First-principles data

Mg2CdS3 (space group Cc) | PET-OMat-S (machine-learned potential) | volume per atom: 24.1 Å³/atom